DFT results

Calculations on ordered Ga0.5Al0.5P (R3m, no. 160) with PBEsol yield a volume per atom of 20.3 Å^3/atom.
With LDA, we obtain for Pb2SnI6 (C2/m, no. 12) a lowest optical phonon frequency at Γ (imaginary shown as negative) of 19.16 1/cm.